When MgZn5O6 (space group P3m1) (+3% biaxial strain in the (10-10) plane) is calculated with HSE06@PBE, the calculated smallest direct gap is 2.608 eV.